PET-OMAD-S (machine-learned potential) predicts that SrLa2Cu3Ag3 (space group P-62m) (remark: doubtful: it relaxed to a cell whose proportions differ from the given one's by over 8%) has a G_Hill of 17.91 GPa, a VRH Young's modulus of 48.41 GPa, a highest Γ-point phonon frequency of the simulation cell of 162.0 cm^-1, an excess enthalpy over a mechanical mixture of P6/mmm SrLa₂Cu₆ and P6/mmm SrLa₂Ag₆ of 14.09 meV/atom, a Poisson's ratio (Hill) of 0.351 and a speed of sound (longitudinal, polycrystalline) of 3.254 km s⁻¹.
GGA-PBEsol gives Cd₅Hg₃Te₈ (space group P4̄) a G_Hill of 13.76 GPa, a VRH Young's modulus of 37.16 GPa, a C11 of 52.30 GPa, a C12 of 35.94 GPa and a C13 of 35.97 GPa.
PET-OMat-S (machine-learned potential) predicts that Cu₄Ni (space group I4/mmm) has a G_Hill of 57.26 GPa, a VRH Young's modulus of 153.0 GPa, a C11 of 247.0 GPa, a C12 of 78.78 GPa, a C13 of 138.2 GPa and a C33 of 191.1 GPa.
MACE-MPA-0 (machine-learned potential) gives Mn3Fe9Co2Ni (space group Cm) a G_Hill of 54.64 GPa, a VRH Young's modulus of 135.6 GPa, a highest Γ-point phonon frequency of the simulation cell of 204.1 cm^-1, an excess enthalpy over a mechanical mixture of R3m MnFe₃Ni and R3m MnFe₃Co of 3.965 meV/atom, a Poisson's ratio (Hill) of 0.241 and a speed of sound (longitudinal, polycrystalline) of 4.346 km s⁻¹.